Computed values

Within DFT-PBE, GaBAs2 (R3m) is found to have a formation energy of 0.05 eV/atom.